{"formula": "Li2GeO3", "sg": "Cmc21", "case": "Mg on Li's site", "xc": "r2SCAN with HSE06 band edges", "no. of unpaired e⁻ (charge +1)": 0.00, "no. of unpaired e⁻ (charge 0)": 1, "no. of unpaired e⁻ (charge -1)": 0.00}